Calculations on a slab cut parallel to the (111) plane of Pt6Cr2B (≈14-Å-thick layer with the outermost Cr substituted by Mo, indices in the ordered crystal's lattice basis) with HSE12 yield a calculated band gap of 0.00 eV. Calculations on Mn2CoBi3S6 (C2/m) with optB86b-vdW yield a calculated band gap of 0.00 eV. With LDA, we obtain for Cr2ScYO8 (No. 119) a calculated band gap of 0.00 eV. With LDA, we obtain for AlSiS3 (No. 162) a calculated band gap of 2.01 eV. With SCAN0, we obtain for Mg2Ra2SbPH2 (No. 6) a calculated band gap of 3.10 eV. Calculations on the (010) surface of AlGa2P2Sb (No. 8) (thickness t = 4.0 Å) with PBEsol+D3(BJ) yield a calculated band gap of 1.71 eV. Calculations on the (100) surface of TaW4 (I4/m) (17.8 Å film) with MGGAC yield a calculated band gap of 0.00 eV. Calculations on ordered PbS0.2Te0.8 (No. 12) with HSE06 yield a calculated band gap of 1.07 eV. Calculations on a two-dimensional structure of Sr2TeBr2 (No. 166) (3-layer-thick film) with HSEsol+SOC (remark: doubtful: the result may owe much to the strain of another method's geometry) yield a calculated band gap of 3.38 eV. With HSEsol, we obtain for the (010) surface of Cu2USr2S5 (No. 12) (thickness t = 7.8 Å) a calculated band gap of 0.73 eV. Calculations on ordered MgS0.2Se0.8 (No. 44) with DD-PBE0 yield a calculated band gap of 4.08 eV. With HISS, we obtain for Nb5Ru (P4/mmm) a calculated band gap of 0.00 eV.